Crystal, Space group, Functional, Remark, Result
Tl4TeCl2, "I-42d, No. 122", r²SCAN+rVV10, -, computed band gap 1.29 eV
ordered Rb0.8K0.2Br, "Immm, No. 71", r²SCAN+rVV10, -, volume 39.1 Å³ per atom
chalcopyrite MgSiP2, I-42d, DFT-r2SCAN, -, gap slope with pressure -42.8 meV/GPa; computed gap slope with log volume 3.35 eV; computed least direct gap slope with log volume 3.35 eV; hydrostatic bulk modulus 78.1 GPa
Cs2Pb2UTe6, C2/m, r²SCAN+rVV10 shifted to the HSE06 gap, -, computed onset above band gap 0.31 eV; onset of direct absorption at 10 per μm 1.75 eV; direct absorption at 589 nm 24 per μm; efficiency of an ideal solar cell 0.5 μm thick by direct absorption 24.0 %
BaPd2GaSb, "P4/nmm, No. 129", DFT-r2SCAN, -, reflectance (450 nm) 38 %; reflectance (550 nm) 50 %; reflectance (633 nm) 63 %; reflectance (650 nm) 64 %
MgPd5Ga, P4/mmm, DFT-r2SCAN, "metallic, and in good metals electrons carry most of the heat", bulk over shear modulus 4.08; longitudinal sound speed 4.47 km/s; transverse sound speed 1.92 km/s; mean sound speed 2.17 km/s; Debye temperature 257 K; minimum lattice thermal conductivity 0.73 W/(m K)
ZnNiCoO(PO4)2, "Pnma, No. 62", r²SCAN+U, -, "electrons per atom (filled shells, Zn 3d) 10; band centre from the valence band top (filled shells, Zn 3d) -4.95 eV; electrons per atom (filled shells, Ni 3d) 8.1; band centre from the valence band top (filled shells, Ni 3d) -2.57 eV; electrons per atom (filled shells, Co 3d) 6.8; band centre from the valence band top (filled shells, Co 3d) -4.36 eV"
BaIr2GaP, "I4mm, No. 107", DFT-r2SCAN, "metallic, and in good metals electrons carry most of the heat", bulk over shear modulus 1.54; longitudinal sound speed 3.89 km/s; transverse sound speed 2.29 km/s; mean sound speed 2.54 km/s; Debye temperature 275 K; minimum lattice thermal conductivity 0.62 W/(m K)